According to PBEsol on HSE06 geometries, a pair made of C incorporated on the O sublattice and C incorporated on the O sublattice in alpha-Al$_2$O$_3$ (charge -1, spin 1/2, about C1 symmetry, nucleus: Al with 5 O at 1.85 to 2.05 Å and 1 C at 1.94 Å, 1.94 Å from the atom with the most spin) has an aluminum-27 nuclear quadrupole coupling eQV_zz/h of -13.5 MHz and a Voronoi atomic spin population ρ of 0.009 electrons.
At the DD-PBE0 on HSE06 geometries level, a pair made of the N self-interstitial and Si incorporated on the Al sublattice in wurtzite AlN (charge -1, spin 1/2, about C1 symmetry, nucleus: Al with 4 N at 1.86 to 1.90 Å, 4.98 Å from the atom with the most spin) (remark: this charge is never the stable one) shows an aluminum-27 nuclear quadrupole coupling eQV_zz/h of 2.83 MHz and a Voronoi atomic spin population ρ of 0.007 electrons.
According to DD-PBE0 on HSE06 geometries, a pair made of Al incorporated on the Si sublattice and Al incorporated on the Si sublattice in beta-N$_4$Si$_3$ (charge -1, spin 1/2, about Cs symmetry, nucleus: Al with 4 N at 1.81 to 1.87 Å, part of the defect, 1.87 Å from the atom with the most spin, mean of 2 alike) has an aluminum-27 nuclear quadrupole coupling eQV_zz/h of 4.87 MHz and a Voronoi atomic spin population ρ of 0.001 electrons.